Computed values

DFT-r2SCAN predicts that Ta5Bi (space group Cmmm) (on the lattice of Zr5Bi) has a mean distance to the nearest neighbour of 3.094 Å and a mean distance from the Ta site to its 12 nearest neighbours of 3.205 Å.

DFT-PBEsol predicts that tetragonal Co2Ge2U (space group I4/mmm) ((001) biaxial strain, ε∥ = +2.4%, ε⊥ = 0) has a mean distance to the nearest neighbour of 2.493 Å, a shortest distance from Ge to its first shell of neighbours of 2.334 Å and a longest distance from Ge to its first shell of neighbours of 2.507 Å.

DFT-r2SCAN predicts that a sheet of SnGeS3 (+3% biaxial strain in its plane) has a mean distance to the nearest neighbour of 2.295 Å, a height between the outermost atoms of 6.988 Å, a shortest distance from S to its first shell of neighbours of 2.199 Å and a longest distance from S to its first shell of neighbours of 2.254 Å.

HSE06+D3 predicts that cubic F4Pb (space group I-43m) (remark: doubtful: two programs disagree under rev-vdW-DF2) has a mean distance to the nearest neighbour of 2.007 Å, a lattice constant a of 5.251 Å and a mean distance from the Pb site to its 4 nearest neighbours of 2.007 Å.

DFT-r2SCAN gives Mg3Y4Sn (space group R-3m) (-2.4% uniaxial strain along [11-20], other dimensions held) a mean distance to the nearest neighbour of 3.193 Å, a shortest distance from Sn to its first shell of neighbours of 3.213 Å and a longest distance from Sn to its first shell of neighbours of 3.263 Å.

DFT-r2SCAN gives orthorhombic AgCu2GaS4 (space group Pmn21) (lattice fixed to that of AgCd2GaS4) a mean distance to the nearest neighbour of 2.426 Å and a mean distance from the Cu site to its 4 nearest neighbours of 2.430 Å.

DFT-r2SCAN gives tetragonal O2Si (space group I41/amd) (+1% uniaxial deformation along [100], cell otherwise fixed) a mean distance to the nearest neighbour of 1.614 Å, a shortest distance from O to its first shell of neighbours of 1.608 Å and a longest distance from O to its first shell of neighbours of 1.625 Å.

DFT-PBEsol gives rhombohedral Cl6InNa2Sc (space group R3) (+2.25% uniaxial deformation along [1-100], cell otherwise fixed) a mean distance to the nearest neighbour of 2.607 Å, a shortest distance from Na to its first shell of neighbours of 2.728 Å and a longest distance from Na to its first shell of neighbours of 3.030 Å.

DFT-r2SCAN predicts that orthorhombic CdGa3 (space group Cmmm) (+2% uniaxial deformation along [010], cell otherwise fixed) has a mean distance to the nearest neighbour of 2.913 Å, a shortest distance from Ga to its first shell of neighbours of 2.913 Å and a longest distance from Ga to its first shell of neighbours of 3.153 Å.

DFT-PBEsol gives tetragonal HgSeSn2Te2 (space group I4/mmm) (lattice fixed to that of Pb2HgSeTe2) a mean distance to the nearest neighbour of 2.834 Å and a mean distance from the Sn site to its 6 nearest neighbours of 3.145 Å.

DFT-HSE06 gives rhombohedral ordered Cd0.4Hg0.6S (space group R3m) (+2.4% uniaxial deformation along [1-100], cell otherwise fixed) a mean distance to the nearest neighbour of 2.578 Å, a shortest distance from Hg to its first shell of neighbours of 2.585 Å and a longest distance from Hg to its first shell of neighbours of 2.588 Å.

DFT-HSE06 predicts that monoclinic F2H2OV2 (space group C2/c) (+2.4% [010]/[001] shear strain) has a mean distance to the nearest neighbour of 1.847 Å, a shortest distance from O to its first shell of neighbours of 1.757 Å and a longest distance from O to its first shell of neighbours of 1.758 Å.